{"compound": "brookite (TiO2)", "system": "(010) surface plane, 9.3 Å slab", "method": "DFT (PBE)", "electron affinity (EA) [eV]": 5.24, "measured": "TiO2 (phase not stated): electron affinity 4.1 eV"}
{"compound": "bulk Janus 3R-MoSSe", "system": "freestanding sheet, 3-layer", "method": "r2SCAN+rVV10", "remark": "doubtful", "electron affinity (EA) [eV]": 3.72}
{"compound": "MgPbO3", "space_group": "R3c", "system": "(11-20) surface plane, 10.8 Å slab", "method": "DFT (PBEsol)", "electron affinity (EA) [eV]": 6.09}
{"compound": "Ga3Te2S", "system": "sheet", "method": "hybrid DFT (HSE06)", "electron affinity (EA) [eV]": 3.24}
{"compound": "guanajuatite (Bi2Se3)", "system": "(100) surface plane, 5.8 Å slab", "method": "DFT (PBE)", "electron affinity (EA) [eV]": 4.49}
{"compound": "ordered Sn0.5Ge0.5O2", "space_group": "Cmmm", "system": "(010) surface plane, 13.1 Å slab", "method": "DFT (PBEsol)", "electron affinity (EA) [eV]": 6.51}
{"compound": "monoclinic ZrO2", "space_group": "P2_1/c", "system": "(001) surface plane, 10.4 Å slab", "method": "DFT (r2SCAN)", "electron affinity (EA) [eV]": 3.31, "measured": "ZrO2 (phase not stated): electron affinity 2.07 eV"}
{"compound": "ferroelectric LiNbO3", "space_group": "R3c", "system": "(11-20) surface plane, 5.1 Å slab", "method": "DFT (PBE)", "electron affinity (EA) [eV]": 2.67, "measured": "LiNbO3 (R3c): electron affinity 1.5 eV"}
{"compound": "galena (PbS)", "system": "(001) surface plane, 15.1 Å slab", "method": "HSE06@PBE", "electron affinity (EA) [eV]": 3.46, "measured": "PbS (Fm-3m): electron affinity 4.6 eV (300 K)"}
{"compound": "θ-Al2O3", "space_group": "C2/m", "system": "(100) surface, 5.8 Å film", "method": "DFT (PBE)", "electron affinity (EA) [eV]": 2.78, "measured": "Al2O3 (amorphous): electron affinity 3 eV"}
{"compound": "NaSnP", "space_group": "P6_3mc", "system": "(11-20) surface plane, 9.8 Å slab", "method": "DFT (PBEsol)", "electron affinity (EA) [eV]": 3.58}
{"compound": "Pb3SnI8", "system": "freestanding sheet", "method": "DFT (PBE)", "electron affinity (EA) [eV]": 3.86}